DFT (r2SCAN) run on 3C-SiC (space group F-43m) with 1.56% of the C atoms replaced by Tl (7.6×10²⁰ cm⁻³), periodic impurity array (q = 0), undoped r2SCAN latt. params., site sym. -43m (remark: not checked against measurements) finished: mean NN distance dNN of Tl = 2.297 Å, Tl displacement from the substitutional site = 0.00 Å, magnetic moment per dopant atom = 1.07 μB, average bond length of the replaced host atom before doping = 1.887 Å
DFT (r2SCAN) run on R3m-phase InGaZnO4 doped on the Zn site at Tl/(Tl + Zn) = 25 at.% (3.1×10²¹ Tl atoms/cm³), Ga and Zn ordered into distinct layers, ordered neutral dopants, lattice fixed at undoped-host r2SCAN values, 3m site (remark: not checked against measurements) finished: mean NN distance dNN of Tl = 2.192 Å, min. NN distance of Tl = 2.160 Å, maximum Tl–ligand bond length = 2.203 Å, Tl displacement from the substitutional site = 0.06 Å, average bond length of the replaced host atom before doping = 1.987 Å